Q: What does HSE06 hybrid DFT give for Co4Pt5Cd (space group P4/mmm) (on the lattice of Co4Pt5Zn)?
A: The density of states within about 0.2 eV of the Fermi energy is 0.353 states/eV per atom, the spin polarization P close to the Fermi level is -37.62 % and the highest spin magnetic moment among all atomic sites is 2.353 Bohr magnetons.

Task: estimate the DFT (PBEsol) result for NbHf$_{2}$Sb (space group P4/mmm, #123).
Answer: lowest optical-branch frequency at the BZ center (negative for an imaginary mode) 99.38 cm-1

Q: What does HSE06 hybrid DFT give for Ga$_{5}$Sb$_{2}$AsTe$_{3}$ (space group Pmm2, #25) (on the lattice of Ga5Sb2AsSe3)?
A: The theoretical direct band gap is 0.839 eV.

Q: What does DFT-LDA give for Al$_{2}$CdMn (space group I4/mmm, #139) (remark: not the ground state)?
A: The average volume per atom is 14.4 Å^3/atom.

Task: estimate the r2SCAN meta-GGA result for Ca2ZnGe (space group Fm-3m).
Answer: modulus of rigidity (Hill average) 34.04 GPa, Young's modulus (Voigt–Reuss–Hill average) 80.95 GPa, single-crystal elastic constant C11 81.05 GPa, single-crystal elastic constant C12 24.56 GPa, single-crystal elastic constant C44 38.56 GPa and Hill-averaged Poisson ratio 0.189

Task: estimate the OFR2 result for W$_{8}$Nb (space group I4/mmm, #139) (+1.5% biaxial strain in the (001) plane).
Answer: density of states within about 0.2 eV of the Fermi energy 0.405 states/eV per atom

Q: What does DFT (PBEsol) give for SrZn4Ge3 (space group P4/mmm) (remark: without LO-TO splitting)?
A: The highest optical phonon frequency at Γ is 228 cm-1.

Q: What does HLE17 give for C$_{20}$H$_{16}$Cl$_{4}$Cu$_{4}$As$_{4}$ (space group P-1, #2) (remark: doubtful)?
A: The directional harmonic mean hole mass ⟨1/m$_{h}$*⟩⁻¹ is 5.233 mₑ.